First-principles data

Within transition-state theory on rev-vdW-DF2//r2SCAN+rVV10, RuO4 adsorbed on a full inhibitor layer of benzotriazole (bound by benzotriazole + OH* → C6H4N3* + H2O; 2.1 per nm²), less one molecule per cell, on a-SiO2 (4.1 OH/nm²) (1.45 nm² cell) (remark: not checked against measurements; one patch of a glass that a learned potential made; the reference layer relaxed to a lower form; the slab has a lower form; with estimated vibrations) is found to have an Arrhenius activation energy for molecular desorption (250 °C) of 0.28 eV, a decadic logarithm of the molecular desorption rate constant in s⁻¹ at 150 °C of 12.1 and a decadic logarithm of the molecular desorption rate constant in s⁻¹ at 250 °C of 12.8.

(cyclopentadienyl)trimethoxohafnium adsorbed on a full inhibitor layer of acetylacetone (enol) (bound by Hacac + NH2* → C5H7O2* + NH3; 3.4 per nm²) on amorphous Si3N4 with 4.3 NH2 and 4.3 NH per nm² (1.16 nm² cell) was studied in transition-state theory on ωB97M-V//r2SCAN+rVV10 (remark: not checked against measurements; one patch of a glass that a learned potential made; the slab has a lower form; with estimated vibrations), where its Arrhenius activation energy for molecular desorption (250 °C) equals 0.82 eV, its decadic logarithm of the molecular desorption rate constant in s⁻¹ at 150 °C equals 8.6, its decadic logarithm of the molecular desorption rate constant in s⁻¹ at 250 °C equals 10.5 and its decadic logarithm of the molecular desorption rate constant in s⁻¹ at 350 °C equals 11.7.

Within transition-state theory on HSE06-D3(BJ)//r2SCAN+rVV10, dicarbonyl(methylcyclopentadienyl)(nitrosyl)molybdenum adsorbed on a full inhibitor layer of aniline (bound by aniline + OH* → C6H6N* + H2O; 4.5 per nm²), less one molecule per cell, on a-Al2O3 (7.2 OH/nm²) (1.11 nm² cell) (remark: not checked against measurements; one patch of a glass that a learned potential made; the slab has a lower form; with estimated vibrations) is found to have an Arrhenius activation energy for molecular desorption (250 °C) of 0.56 eV, a decadic logarithm of the molecular desorption rate constant in s⁻¹ at 150 °C of 11.2 and a decadic logarithm of the molecular desorption rate constant in s⁻¹ at 250 °C of 12.5.

Within transition-state theory on optB88-vdW//r2SCAN+rVV10, bis(ethylcyclopentadienyl)ruthenium adsorbed on a full inhibitor layer of acetylacetone (enol) (bound by Hacac → C5H7O2* + ½ H2; 2.7 per nm²) on W (110), bare (1.48 nm² cell) (remark: not checked against measurements; with estimated vibrations) is found to have an Arrhenius activation energy for molecular desorption (250 °C) of 0.85 eV, a decadic logarithm of the molecular desorption rate constant in s⁻¹ at 150 °C of 8.1, a decadic logarithm of the molecular desorption rate constant in s⁻¹ at 250 °C of 10.1 and a decadic logarithm of the molecular desorption rate constant in s⁻¹ at 350 °C of 11.4.

Within transition-state theory on rev-vdW-DF2//r2SCAN+rVV10, MoOF4 adsorbed on a full inhibitor layer of acetylacetone (enol) (bound by Hacac → C5H7O2* + ½ H2; 3.3 per nm²), less one molecule per cell, on Mo (110), bare (1.54 nm² cell) (remark: not checked against measurements; its electronic state is in doubt; with estimated vibrations) is found to have an Arrhenius activation energy for molecular desorption (400 °C) of 2.49 eV, a decadic logarithm of the molecular desorption rate constant in s⁻¹ at 250 °C of -6.9, a decadic logarithm of the molecular desorption rate constant in s⁻¹ at 400 °C of -1.5 and a decadic logarithm of the molecular desorption rate constant in s⁻¹ at 550 °C of 1.9.

HfCl4 adsorbed on a full inhibitor layer of 3-hexyne (bound by hexyne + H* → C6H11*; 2.5 per nm²) on a-HfO2 (6.7 OH/nm²) (1.19 nm² cell) was studied in transition-state theory on HSE06-D3(BJ)//r2SCAN+rVV10 (remark: not checked against measurements; one patch of a glass that a learned potential made; with estimated vibrations), where its Arrhenius activation energy for molecular desorption (250 °C) equals 1.55 eV, its decadic logarithm of the molecular desorption rate constant in s⁻¹ at 150 °C equals -1.1, its decadic logarithm of the molecular desorption rate constant in s⁻¹ at 250 °C equals 2.4 and its decadic logarithm of the molecular desorption rate constant in s⁻¹ at 350 °C equals 4.8.

Trichloro(cyclopentadienyl)hafnium adsorbed on a full inhibitor layer of aniline (bound by aniline → C6H6N* + ½ H2; 1.9 per nm²), less one molecule per cell, on Ru (0001), bare (1.57 nm² cell) was studied in transition-state theory on r2SCAN+rVV10 (remark: not checked against measurements; with estimated vibrations), where its Arrhenius activation energy for molecular desorption (250 °C) equals 2.63 eV, its log10 of the pre-exponential factor for molecular desorption in s⁻¹ at 250 °C equals 19.1, its decadic logarithm of the molecular desorption rate constant in s⁻¹ at 150 °C equals -12.2, its decadic logarithm of the molecular desorption rate constant in s⁻¹ at 250 °C equals -6.2 and its decadic logarithm of the molecular desorption rate constant in s⁻¹ at 350 °C equals -2.2.

Within transition-state theory on r2SCAN+rVV10, dichlorobis(cyclopentadienyl)hafnium adsorbed on bare TiN(100) (1.16 nm² cell) (remark: not checked against measurements) is found to have an Arrhenius activation energy for molecular desorption (250 °C) of 1.25 eV, a log10 of the pre-exponential factor for molecular desorption in s⁻¹ at 250 °C of 17.4, a decadic logarithm of the molecular desorption rate constant in s⁻¹ at 150 °C of 2.4, a decadic logarithm of the molecular desorption rate constant in s⁻¹ at 250 °C of 5.3, a decadic logarithm of the molecular desorption rate constant in s⁻¹ at 350 °C of 7.2 and a decadic logarithm of the molecular desorption rate constant in s⁻¹ at 450 °C of 8.6.